DFT results

proton sitting on O at the 180° domain wall parallel to (010) in the polar orthorhombic Pca2₁ phase of HfO2, tetragonal order parameter reversed, polar layers unshifted, local Pbca symmetry, defect charge +1, position (0.25, 0.25, 0.25) in the nonpolar reference cell, O site with CN = 4, one defect per 53 Å² of DW
functional: HSE06 on r²SCAN+rVV10 geometries
remark: not checked against measurements; the proton changes its anion as the wall passes; a lower form on the path isn't counted; uncorrected for its images' field, which can attract the wall
binding energy to the wall (positive if they attract): 0.232 eV

(Y_Zr, V_O) defect pair at the 180° domain wall parallel to (100) in the polar orthorhombic Pca2₁ phase of ZrO2, with the tetragonal pattern reversed and the polar layers in register, charge +1, defect at (0, 0, 0) and (0.25, -0.25, -0.25) of the non-polar parent's cell, 3-fold O site, one defect per 51 Å² of wall
functional: HSE06 on r²SCAN+rVV10 geometries
remark: not checked against measurements; the wall slides freely from some places; the wall is held partway through a step, so it depends on the defects' spacing; uncorrected for its images' field, which can attract the wall
binding energy to the wall (positive if they attract): 0.968 eV